Computed values

When TaPtSe4 (space group #164) (P-3m1 site ordering, fraction of unlike pairs = 50%) is calculated with HSE06+D3(BJ) (remark: doubtful: it includes the strain energy of another functional's geometry), the relative energy vs. the P-3m1 ordering with 0% heteroatomic pairs is 81.51 meV/atom.